Simulation summary

trigonal Ge1 I1 K1 O6 in P312, trigonal, +2.4% uniaxial strain along [1-100], other dimensions held | DFT-PBEsol (remark: without LO-TO splitting) | highest zone-center phonon: 681 cm-1
hexagonal CdAgZn intermetallic in P-6m2, hexagonal | AM05 | volume: 17.0 Å³/atom
Pd3InSnBi in R3, on the lattice of Au3InSnBi | DFT-PBEsol | density of states within about 0.2 eV of the Fermi level: 0.418 states/eV per atom
CrGe in P213, +0.5% biaxial strain in the (001) plane | DFT-r2SCAN | lowest optical phonon at the zone centre (negative if imaginary): 118.0 cm⁻¹